DFT results

crystal; space group; functional; result
BaCu2BiSb; P4/nmm, No. 129; r2SCAN+rVV10; "Drude plasma frequency 4.49 eV; root-mean-square Fermi velocity 7.86 ×10⁵ m/s; product of resistivity and mean free path 20.9 ×10⁻¹⁶ Ω m²; minimum unscreened plasma frequency 2.23 eV; ħω_p (max) 5.27 eV; resistivity × MFP along the best axis 15.8 ×10⁻¹⁶ Ω m²"
beta-Zn2P2O7; C2/m; GW (G0W0 from r2SCAN); calculated bandgap 7.1 eV
SrLaBi2S6; P21/c, No. 14; r2SCAN+rVV10 shifted to the HSE06 gap; "n (E ∥ b, λ = 589 nm) 3.16; 589 nm refractive index for polarization 24° off the c-axis 3.42; index of refraction at 27° to the a-axis for a wavelength of 589 nm 3.75"
CuAgZn4; P4/mmm, No. 123; r2SCAN; compression modulus 111 GPa
Sc3Se4; C2/m, No. 12; r2SCAN; "Im ε_inter at ħω = 3 eV 8.0; Im ε_inter at ħω = 5 eV 8.3"
BaMg30CoO32; P4/mmm, No. 123; r2SCAN+U; "mean net atomic charge of Ba from Bader analysis 1.36 e; mean net atomic charge of Mg from Bader analysis 1.74 e; mean net atomic charge of Co from Bader analysis 1.31 e; mean net atomic charge of O from Bader analysis -1.72 e"
BaSr2F6; I4/mmm; r2SCAN+SOC; "valence-band spin splitting 0.00 meV; coefficient α of the SOC-induced valence-band spin splitting 0.00 eV Å; spin splitting of the conduction band 0.00 meV; spin-splitting parameter α of the conduction band 0.00 eV Å"
LaNbB4; P6/mmm, No. 191; r2SCAN; average interband ε₂ between 800 and 2500 nm 33
CrIrI6; C2, No. 5; r2SCAN+U+rVV10 shifted to the HSE06 gap; "589 nm refractive index for polarization 29° off the c-axis 2.69; n (E ∥ b, λ = 589 nm) 3.20; index of refraction at 11° to the a-axis for a wavelength of 589 nm 3.26"
Rb3PbNi2F9; P-3m1, No. 164; r2SCAN+U; "energy above hull (E_hull) 24 meV per atom; crystal density 5.24 g/cc; E_form (SOC) -2.628 eV atom⁻¹"
RbCrV2O7; P2/c, No. 13; r2SCAN+U; "calculated volume deformation potential of the minimum direct band gap 0.94 eV; logarithmic volume derivative of the magnetic moment 0.08; incompressibility K 57.9 GPa"
ordered Ba0.75Sr0.25Zn; P4/mmm, No. 123; r2SCAN; "C11 42.6 GPa; C12 15.0 GPa; C13 15.1 GPa; C33 42.4 GPa; C44 18.1 GPa; C66 19.8 GPa"
LaRh3SnB; Cmcm, No. 63; r2SCAN; mean atomic volume 19 Å³ per atom
RbTh2(PO4)3; C2/c, No. 15; r2SCAN; "effective mass of electrons at an angle of 21° to the crystallographic c axis 19 m₀; m_e* along b 38 m₀; effective mass m_n* for electrons 7° away from [101] 44 m₀"
V3O5F; P-1, No. 2; r2SCAN+U; "shortest V–O distance 1.74 Å; shortest V–F distance 2.03 Å"
Mg9Si5; R-3c; HSE06; calculated bandgap 0.5 eV